Computed values

At the PBE+D3(BJ) level, In9AlGa2Te3Se9 in P31m shows a mixing energy relative to In3GaTeSe3 and In3AlTeSe3 in the P3m1 structure of -1.454 meV per atom.